First-principles data

WGeSi (I4mm, #107), (110)-oriented surface, 9.3 Å film / DFT (PBE) / mean nearest-neighbor separation 2.561 Å / distance between the top and bottom atomic planes of the slab 7.385 Å / closest atom–atom distance 2.509 Å
ScAg₂Al (Fm3̄m, #225), neutral aluminum vacancy defect (Vac_Al), 32-atom cell / DFT (PBE) / DOS within ~0.4 eV of E_F 0.436 states/eV per atom
SiSn (R3m, #160), bismuth replacing tin (Bi_Sn) (site 4 of 5), 5% Bi / DFT (PBE) / cell parameter a 4.284 Å / lattice parameter c 53.03 Å / avg. dopant–NN distance (4 neighbors) 2.843 Å / ΔV_atom/V_atom 0.752 %
boron arsenide (P6₃/mmc, #194), 2D slab, 3 layers / hybrid DFT (HSE06) / E_vac − E_VBM 5.2 eV